Calculated properties

The (110) surface of Ta2O5 (space group Cmmm) (7.4 Å film) was studied in PBE, where its surface energy equals 0.5 J/m^2.

Within PBE, hcp Ni is found to have a unit cell dimension a of 2.481 Å, a cell parameter along the c axis of 4.089 Å, a mass density of 8.943 g/cm^3, a mean NN distance of 2.481 Å and a shortest nearest-neighbor distance of 2.481 Å. As measured, Ni (P63/mmc) has a = 2.495, c = 4.048 Å (hcp, 298 K). As measured, Ni (cubic, Fm-3m) has a density of 8.9 g/cm³ (293 K).

A two-dimensional structure of BiSbSe₃ (space group No. 160) (3 monolayers) was studied in PBE+D3(BJ) (remark: doubtful), where its ionization potential (IP) equals 5.3 eV.

Within r²SCAN, a (112̄0) slab of hafnium tungsten nitride (HfWN₂) (space group No. 187) (film thickness 8.8 Å) is found to have a workfunction of 4.3 eV.